Calculated properties

LAK on r2SCAN geometries predicts that an O atom (neighbours Ga at 1.82 Å (which has 4 O), In at 2.03 Å (4 O), Zn at 2.18 Å (3 O); 1.95 Å from the defect) at an O vacancy holding one H (charge 0; as H on metal; the missing O was bonded to 1 In, 1 Ga and 1 Zn; nearest metals Zn at 1.4 Å, Ga at 2.0 Å, In at 3.0 Å, In at 3.2 Å and Ga at 3.3 Å) in melt-quenched amorphous InGaZnO4 (quench rate 270 K/ps) (remark: a learned potential made the glass; it may ionize in a larger cell; this form is never the stable one in HSE06) has a s-orbital spin population in the atom's PAW sphere of 0.006 electrons and a spin-up minus spin-down p occupancy of the atom's PAW sphere of 0.098 electrons.